Calculated properties

When Al2Ga2Te2SeS (space group P3m1) is calculated with LDA (remark: doubtful: it includes the strain energy of another functional's geometry), the formation energy referenced to the P3m1 phases of Ga4Te2SeS and Al4Te2SeS is 25.26 meV per atom.